First-principles data

optB88-vdW predicts that AlB2-type B2Cr (remark: in its own antiferromagnetic order) has a magnetic moment of 0.00 μB per atom.
PBE gives Pd2MnSn (Fm-3m) a magnetic moment of 1.04 μB per atom. In experiments on it, the saturation moment per atom is 1.05 μB (ground state).
PBE0 gives BFe14Y2 (P42/mnm, #136) a magnetic moment of 2.12 μB per atom. Experiment gives it a saturation moment per atom of 1.8 μB.
rev-vdW-DF2 predicts that FePS3 (C2/m, #12) has a magnetic moment of 0.00 μB per atom.
MS2 gives spinel Cr2HgS4 a magnetic moment of 0.86 μB per atom. As measured, it has a saturation moment per atom of 0.764 μB (spinel).
HSE06+D3 gives spinel CdCr2S4 (Fd-3m, #227) (remark: D3 may have made this false) a magnetic moment of 0.86 μB per atom. In the lab, CdCr2S4 (Fd-3m) shows a saturation moment per atom of 0.843 μB (spinel).
vdW-DF-cx predicts that polydymite (Ni3S4) has a magnetic moment of 0.00 μB per atom.
rev-vdW-DF2 predicts that cubic Cs2F6KMn has a magnetic moment of 0.40 μB per atom.
PBEsol predicts that spinel Fe2GeO4 has a magnetic moment of 1.14 μB per atom.
SCAN gives Mo2N (I41/amd, #141) a magnetic moment of 0.00 μB per atom.
PBE gives Cr7C3 (Pnma) a magnetic moment of 0.00 μB per atom.
SCAN predicts that A15 SnV3 (Pm-3n, #223) has a magnetic moment of 0.10 μB per atom.